N2 on acac-precovered Ir(111) (3.1 acac/nm²), 1.61 nm² cell, acac: acetylacetonate by rev-vdW-DF2 (remark: the layer rearranges into a lower form than its reference; the layer has a lower arrangement that the search missed; the search may have missed a lower arrangement of the layer) → shortest adsorbate-to-substrate N–Ir bond distance 1.88 Å, d_N–N of the adsorbed species 1.13 Å